Simulation summary

| compound | system | method | remark | result |
|---|---|---|---|---|
| amorphous HfO2 with 6.7 OH per nm² | MoCl5 adsorbed on a full inhibitor layer of butylphosphonic acid (bound by BuPO3H2 + OH* → PC4H10O3* + H2O; 3.3 per nm²), less one molecule per cell,, 1.19 nm² cell | transition-state theory on optB88-vdW//r2SCAN+rVV10 | not checked against measurements; one patch of a glass that a learned potential made; with estimated vibrations | Arrhenius activation energy of molecular desorption at 400 °C 1.42 eV; log10 of the rate constant for non-dissociative desorption in s⁻¹ at 250 °C 5.3; log10 of the rate constant for non-dissociative desorption in s⁻¹ at 400 °C 8.4; log10 of the rate constant for non-dissociative desorption in s⁻¹ at 550 °C 10.3 |
| interstitial molybdenum within the layer of free-standing single-layer 2H-MoS2 | - | dielectric-dependent range-separated hybrid r2SCAN | the same atoms are lower as another defect; such values missed their lab check | donor level (+/0) above Ev 0.70 eV; donor level (+/0) below Ec 2.05 eV; vacuum-aligned ε(+1/0) -5.96 eV; acceptor level (0/-) above Ev 2.51 eV; acceptor level (0/-) below Ec 0.24 eV; vacuum-aligned ε(0/-1) -4.15 eV |
| gaseous TaCl5(thf)⁺ | doublet, cation of: pentachloro(tetrahydrofuran)tantalum | ωB97X-D3(BJ) | - | Hirshfeld charge q(Ta) 0.60 e; least positive Hirshfeld charge at a single Cl center -0.03 e; max. Hirshfeld charge on one Cl atom 0.05 e; Hirshfeld charge on the tetrahydrofuran ligand 0.37 e; Hirshfeld Nα − Nβ for the Ta atom 0.01; lowest Hirshfeld spin population on a single Cl atom 0.00 |
| bare RuAl(110) | reacted NF3 (split into N (on Al and Ru) and 3 × F (on Al and Ru)), coverage 1.00 per nm² | r2SCAN on r2SCAN+rVV10 geometries | other products may be lower | adsorbate-modified work function 5.31 eV |